{"formula": "otherwise clean InAs(110) surface", "case": "reaction In(CH3)2* → InCH3* + CH3(g) (desorption of a radical) at a surface As atom, in-plane supercell area 1.57 nm²", "xc": "HSE06-D3(BJ)//r2SCAN+rVV10", "remark": "not checked against measurements; includes a rearrangement of the surface", "reaction energy for desorption [eV]": 2.48}
{"formula": "otherwise clean 2×2-reconstructed GaAs(111)A", "case": "reaction Cl* → Cl(g) (desorption of a radical) at a surface Ga atom, next to an unterminated As atom, 1.66 nm² supercell", "xc": "r2SCAN+rVV10", "remark": "not checked against measurements", "reaction energy for desorption [eV]": 3.02}
{"formula": "otherwise clean AlAs(110) surface", "case": "reaction C2H5* → C2H5(g) (desorption of a radical) at a surface Al atom, next to an unterminated As atom, 1.36 nm² supercell", "xc": "HSE06-D3(BJ)//r2SCAN+rVV10", "remark": "not checked against measurements", "reaction energy for desorption [eV]": 1.38}